Calculated properties

Compound	Functional	Remark	Migration barrier of the pair of substitutional Ti and a vacancy on Cu sites (along [1-10]) [eV]	Migration barrier of the pair of substitutional Ti and a vacancy on Cu sites (along [11-2]) [eV]
migration of Ti along a Σ3 [1$\bar{1}$0](111) symmetric tilt grain boundary in fcc-Cu	RPBE	the same calculation in r2SCAN missed its lab check	0.62	0.62